{"compound": "ZnF₂(110) surface with one added formula unit of ZnF₂", "system": "ligand transfer F* + SiCl2(CH3)2 → Cl* + SiFCl(CH3)2, which hands Cl to the added Zn atom (originally bonded to 5 F), 1.65 nm² cell", "method": "r²SCAN+rVV10", "Cl-Zn distance at the transition state (a bond that the reaction forms) [Å]": 2.36, "Si-F distance at the transition state (a bond that the reaction forms) [Å]": 2.21, "Si-Cl distance at the transition state (a bond that the reaction breaks) [Å]": 2.20, "F-Zn distance at the transition state (a bond that the reaction breaks) [Å]": 2.04, "lower bound on the transition state's imaginary frequency [cm-1]": 88}